1. decomposition of adsorbed RuCl2(CO)3 to adsorbed RuCl2(CO)2 and adsorbed CO on the Ru(0001) surface: rev-vdW-DF2 (remark: it probably has a faster way to split; further bonds break past the saddle) breaking Ru-C bond distance at the TS 3.13 Å, imaginary frequency of the transition state (magnitude, rigid slab) 44 cm⁻¹, q_ads(TS), net Bader charge -1.13 e, ZPE difference between transition state and initial state -0.01 eV